{"compound": "Ta6W5Ru", "space_group": "Immm", "system": "neutral H interstitial, 24-atom cell, from the pure elements", "method": "SOGGA", "remark": "doubtful: it includes the strain energy of another functional's geometry", "defect formation energy [eV]": -0.09}
{"compound": "Cu2Te (cuprous telluride)", "space_group": "#63", "system": "two-dimensional (2D) nanosheet, 1L nanosheet", "method": "rVV10", "work function [eV]": 4.45}
{"compound": "CoNiIn12", "space_group": "#139", "method": "BEEF-vdW", "remark": "doubtful: it includes the strain energy of another functional's geometry", "energy of formation [eV per atom]": 0.07}
{"compound": "NiCu3", "space_group": "#123", "system": "point defect O(i)[0], 32-site supercell", "method": "GGA-PBEsol", "density of states within about 0.4 eV of the Fermi level [states/eV per atom]": 0.731}
{"compound": "MgYAu2Zn2", "space_group": "#164", "method": "r2SCAN+D3(BJ)", "volume [Å³ per atom]": 18.5}
{"compound": "Pb3Sn2S4Se", "space_group": "#107", "method": "PET-OMAD-S (machine-learned potential)", "energy of formation [eV per atom]": -0.51}
{"compound": "MgCd3SSe3", "space_group": "#8", "system": "(010) slab, d_slab = 10.6 Å", "method": "r2SCAN meta-GGA", "electron affinity [eV]": 3.98}
{"compound": "Ti2STe3", "space_group": "Pm", "system": "sheet, 2 layers", "method": "DFT-LDA", "density of states within about 0.2 eV of the Fermi level [states/eV per atom]": 0.405}